Calculated properties

| crystal | case | method | remark | segregation energy from the same sort of site in bulk Al3Sc (negative if bound) at the most stable site [eV] |
|---|---|---|---|---|
| interstitially B-doped Σ5 (310)[001] STGB in Al3Sc (AuCu3 type) | 0.95 solutes per nm² of boundary | GGA-PBEsol | not checked against measurements | -1.01 |